compound; symmetry; system; functional; remark; result
Ca4Al6O13; I-43m; Cu substituting for Al, 1 in 12; PBEsol+DMFT; -; "maximum PM-phase persistent d-shell moment 0.013 μ_B; largest instantaneous d-shell magnetic moment 0.821 μ_B"
scandium oxyiodide; C2/m; two-dimensional (2D) nanosheet, 2 layers thick; rVV10; -; conduction band minimum below the vacuum level 3.98 eV
Ca3Au2AgIn3; P-62m; (10-10) face, d_slab = 20.5 Å; PET-OMat-S (machine-learned potential); -; specific surface energy 0.74 J m⁻²
CoMg4; Pm-3m; -; mBEEF; -; E_form 0.34 eV per atom
wurtsalt ZnZrN2; P3m1; Ge substitutional on N (Ge_N) (6-fold site), substituted fraction x = 1/18; MS-B86bl; -; calculated HOMO-LUMO energy gap ΔEHL 0.228 eV
Ag4Al3; I4mm; Sn substitutional on Al (Sn_Al) (site 3 of 3), substituted fraction x = 1/15; HSE06; -; N(E) within ~0.4 eV of EF 0.296 states/eV per atom
B2 nickel monoaluminide; -; Cr substitutional on Ni (Cr_Ni), Cr doping level: 6.25%; r²SCAN+SOC; -; "N(E) within ~0.4 eV of EF 0.471 states/eV per atom; net magnetic moment of the simulation cell (spin only) 3.277 μ_B; largest local magnetic moment (spin contribution) 2.858 μ_B; maximum magnitude of the site-projected orbital moment 0.013 μ_B"
Lu2Pt; Pnma; (0 1 0) face, d_slab = 6.9 Å; CHGNet 0.3.0 (machine-learned potential); -; specific surface energy 0.73 J m⁻²
Mg2NiAg; Fm-3m; neutral Ni vacancy, 32-atom cell, from the pure elements; optB88-vdW; doubtful: it includes the strain energy of another functional's geometry; defect formation enthalpy ΔHf 0.43 eV
Cr3Si-type trimolybdenum silicide; -; -; HSE06; -; N(E) within ~0.4 eV of EF 0.402 states/eV per atom
U3Al2Si3; I4cm; Nb substitutional on U (Nb_U) (10-fold site), substituted fraction x = 1/12; PBEsol+SOC; doubtful: the result may owe much to the strain of another method's geometry; "net magnetic moment of the simulation cell (spin only) 2.215 μ_B; largest local magnetic moment (spin contribution) 1.140 μ_B"
Be2Zn3SSe4; Imm2; -; HSEsol; -; calculated electronic band gap 3.23 eV